When the gas-phase dissociative electron attachment e⁻ + HfF(NMe2)3 → HfF(NMe2)2⁻ + NMe2 is calculated with ωB97M-V//ωB97X-D3(BJ) (remark: not checked against measurements), the 0 K thermochemical limit for the reaction is 3.75 eV. When the gas-phase ion-pair formation e⁻ + Al(allyl)Me2 → AlMe2⁺ + allyl⁻ + e⁻ is calculated with B2GP-PLYP-D3(BJ)//ωB97X-D3(BJ) (remark: not checked against measurements), the 0 K thermochemical limit for the reaction is 8.52 eV. We ran ωB97M-V//ωB97X-D3(BJ) on the gas-phase dissociative electron attachment e⁻ + VCl3(OEt) → VCl2(OEt)⁻ + Cl (remark: not checked against measurements) and found that its 0 K thermochemical limit for the reaction is 0.83 eV. When the reaction SO₂H₂(g) + e⁻ → HSO₂⁻(g) + H(g) is calculated with PBE0-D3(BJ)//ωB97X-D3(BJ) (remark: not checked against measurements), the 0 K thermochemical limit for the reaction is 0.43 eV. We ran r²SCAN-D4//ωB97X-D3(BJ) on the gas-phase dissociative ionization e⁻ + CpH → Cp + H⁺ + 2 e⁻ (parent molecule: cyclopentadiene) and found that its 0 K thermochemical limit for the reaction is 16.86 eV. When the gas-phase dissociative ionization e⁻ + MoMe3 → MoMe2 + CH3⁺ + 2 e⁻ is calculated with ωB97M-V//ωB97X-D3(BJ) (remark: not checked against measurements), the 0 K thermochemical limit for the reaction is 12.24 eV. We ran B2GP-PLYP-D3(BJ)//ωB97X-D3(BJ) on the gas-phase dissociative electron attachment e⁻ + Nb(NMe2) → Nb + NMe2⁻ (remark: not checked against measurements) and found that its 0 K thermochemical limit for the reaction is 3.12 eV. We ran B2GP-PLYP-D3(BJ)//ωB97X-D3(BJ) on the gas-phase dissociative ionization e⁻ + WHCl2 → WCl2⁺ + H + 2 e⁻ (remark: not checked against measurements) and found that its 0 K thermochemical limit for the reaction is 10.86 eV. When the gas-phase dissociative ionization e⁻ + ZnMe(OCH2CF3) → Zn(OCH2CF3) + CH3⁺ + 2 e⁻ is calculated with ωB97M-V//ωB97X-D3(BJ) (remark: not checked against measurements), the 0 K thermochemical limit for the reaction is 13.01 eV. We ran PBE0-D3(BJ)//ωB97X-D3(BJ) on the gas-phase dissociative ionization e⁻ + InCl(NMe3) → InCl + NMe3⁺ + 2 e⁻ (remark: not checked against measurements) and found that its 0 K thermochemical limit for the reaction is 8.15 eV. We ran PBE0-D3(BJ)//ωB97X-D3(BJ) on the gas-phase ion-pair formation e⁻ + GeH2(PMe3) → GeH(PMe3)⁺ + H⁻ + e⁻ (remark: not checked against measurements) and found that its 0 K thermochemical limit for the reaction is 8.40 eV. When the gas-phase electron-impact dissociative ionization AgCl(NH₃) + e⁻ → Cl⁺ + Ag(NH₃) + 2e⁻ is calculated with PBE0-D3(BJ)//ωB97X-D3(BJ) (remark: not checked against measurements), the 0 K thermochemical limit for the reaction is 17.10 eV. We ran B2GP-PLYP-D3(BJ)//ωB97X-D3(BJ) on the gas-phase dissociative electron attachment e⁻ + SiMe3(SMe) → SiMe2(SMe) + CH3⁻ (remark: not checked against measurements) and found that its 0 K thermochemical limit for the reaction is 3.81 eV. When the gas-phase dissociative electron attachment e⁻ + LaH(vinyl)2 → LaH(vinyl)⁻ + C2H3 is calculated with ωB97M-V//ωB97X-D3(BJ) (remark: not checked against measurements), the 0 K thermochemical limit for the reaction is 2.83 eV. When the gas-phase dissociative ionization e⁻ + nPrCHO → CH3CH2CH2CO⁺ + H + 2 e⁻ (parent molecule: butanal) is calculated with B2GP-PLYP-D3(BJ)//ωB97X-D3(BJ) (remark: this method's mean absolute error is over its lab check's limit), the 0 K thermochemical limit for the reaction is 10.25 eV. When the gas-phase ion-pair process e⁻ + Fe(CO)(NO)₂ → Fe(CO)(NO)⁺ + NO⁻ + e⁻ is calculated with PBE0-D3(BJ)//ωB97X-D3(BJ) (remark: not checked against measurements; a ground state's spin is unsure), the 0 K thermochemical limit for the reaction is 9.15 eV. We ran r²SCAN-D4//ωB97X-D3(BJ) on the gas-phase dissociative electron attachment e⁻ + TiMe → Ti⁻ + CH3 (remark: not checked against measurements) and found that its 0 K thermochemical limit for the reaction is 1.95 eV. When the gas-phase dissociative ionization e⁻ + Ta(NtBu)H → Ta(NtBu) + H⁺ + 2 e⁻ is calculated with ωB97M-V//ωB97X-D3(BJ) (remark: not checked against measurements; a ground state's spin is unsure; spin-contaminated; lacks the spin-orbit correction), the 0 K thermochemical limit for the reaction is 16.12 eV. When the CoH⁺ + Cl + 2e⁻ channel in electron ionization of gaseous CoHCl is calculated with CCSD(T)//ωB97X-D3(BJ) (remark: not checked against measurements), the 0 K thermochemical limit for the reaction is 12.01 eV. When the electron-induced dipolar dissociation of gaseous MoO₂Br₂ into Br⁻ and MoO₂Br⁺ is calculated with CCSD(T)//ωB97X-D3(BJ) (remark: not checked against measurements; some of this molecule's thresholds have a large triples correction), the 0 K thermochemical limit for the reaction is 9.47 eV. When the gas-phase dissociative ionization e⁻ + ZnCl(StBu) → ZnCl⁺ + StBu + 2 e⁻ is calculated with r²SCAN-D4//ωB97X-D3(BJ) (remark: not checked against measurements), the 0 K thermochemical limit for the reaction is 12.47 eV. We ran PBE0-D3(BJ)//ωB97X-D3(BJ) on the gas-phase dissociative ionization e⁻ + SiMe3(OtBu) → SiMe2(OtBu) + CH3⁺ + 2 e⁻ (remark: not checked against measurements) and found that its 0 K thermochemical limit for the reaction is 13.78 eV. When the gas-phase electron-impact dissociative ionization TeO₂(OH)₂ + e⁻ → O⁺ + TeO(OH)₂ + 2e⁻ is calculated with CCSD(T)//ωB97X-D3(BJ) (remark: not checked against measurements), the 0 K thermochemical limit for the reaction is 15.78 eV. When the fragmentation of an isolated Zn(NCO)₂ molecule into Zn(NCO)⁻ and NCO upon electron attachment is calculated with CCSD(T)//ωB97X-D3(BJ) (remark: not checked against measurements), the 0 K thermochemical limit for the reaction is 2.31 eV. When the gas-phase dissociative electron attachment e⁻ + Hf(MeCp)2(OMe) → Hf(MeCp)2 + OCH3⁻ is calculated with B2GP-PLYP-D3(BJ)//ωB97X-D3(BJ) (remark: not checked against measurements; a ground state's spin is unsure), the 0 K thermochemical limit for the reaction is 3.70 eV. When the gas-phase dissociative ionization e⁻ + TeH(OEt) → TeH + OEt⁺ (rearranged) + 2 e⁻ is calculated with r²SCAN-D4//ωB97X-D3(BJ) (remark: not checked against measurements), the 0 K thermochemical limit for the reaction is 8.26 eV. When the reaction PtO(OH)₂(g) + e⁻ → Pt(OH)₂⁻(g) + O(g) is calculated with B2GP-PLYP-D3(BJ)//ωB97X-D3(BJ) (remark: not checked against measurements), the 0 K thermochemical limit for the reaction is 0.89 eV. We ran PBE0-D3(BJ)//ωB97X-D3(BJ) on the gas-phase ion-pair formation e⁻ + AsH2Me → AsH2⁻ + CH3⁺ + e⁻ (remark: not checked against measurements) and found that its 0 K thermochemical limit for the reaction is 11.45 eV. We ran r²SCAN-D4//ωB97X-D3(BJ) on the dissociation of an isolated ZrFCl₂ molecule into ZrFCl and Cl⁻ upon capture of a free electron (remark: not checked against measurements) and found that its 0 K thermochemical limit for the reaction is 1.78 eV. We ran PBE0-D3(BJ)//ωB97X-D3(BJ) on the gas-phase dissociative electron attachment e⁻ + CuCp → Cu + Cp⁻ (remark: not checked against measurements) and found that its 0 K thermochemical limit for the reaction is 0.41 eV. We ran CCSD(T)//ωB97X-D3(BJ) on the gas-phase dissociative ionization e⁻ + BMeEt → BEt + CH3⁺ + 2 e⁻ (remark: not checked against measurements) and found that its 0 K thermochemical limit for the reaction is 12.91 eV. When the gas-phase dissociative ionization e⁻ + Rh(CO)(CNMe) → Rh(CNMe)⁺ + CO + 2 e⁻ (CNMe: methyl isocyanide) is calculated with ωB97M-V//ωB97X-D3(BJ) (remark: not checked against measurements), the 0 K thermochemical limit for the reaction is 8.11 eV.